Simulation summary

RPBE on rescaled r²SCAN geometries predicts that brittle cleavage along a (111) sheet of Cr solutes occupying Rh lattice sites in Rh (space group Fm3̄m) (Γ_Cr = 4.0 nm⁻² (1 per 4 primitive 2D cells), cell charge q = 0, cleaved between atomic planes spaced by 2.19 Å) (remark: the same calculation in r2SCAN missed its lab check) has a change in relaxed cleavage energy per chromium atom (energy of segregation from the crystal to the cleaved surface, negative means embrittlement) of 0.25 eV and a relative shift of the relaxed separation work from the pure-crystal value of 4.2 %.